{"compound": "Al₅Ru₂Mn", "space_group": "I4/mmm", "method": "r²SCAN", "remark": "doubtful: it includes the strain energy of another functional's geometry", "formation energy [eV per atom]": -0.6}